orthorhombic C3H20N4S10 (space group Fmm2, No. 42) (at 1 GPa) was studied in r²SCAN+D3(BJ), where its lattice parameter along the a axis equals 7.586 Å, its unit-cell parameter b equals 19.19 Å, its cell length c equals 12.83 Å, its density equals 1.540 g cm⁻³, its mean nearest-neighbour distance equals 1.281 Å and its d_min(S–first shell) equals 1.370 Å.
Within PET-OMat-S (machine-learned potential), monoclinic Ag2HgSnSTe3 (space group Cm, No. 8) (-1.6% biaxial strain in the (010) plane) is found to have an E_strained − E_unstrained of 2.913 meV per atom and an average in-plane stress (tensile positive) of -0.903 GPa.
Within r²SCAN+rVV10, trigonal Ba3SrPb2O6 (space group P-3m1, No. 164) is found to have a volume per atom of 20.2 A^3/atom.
tetragonal TiCr5In2 (space group P-4m2, No. 115) was studied in DFT-PBEsol, where its volume per atom equals 13.9 A^3/atom.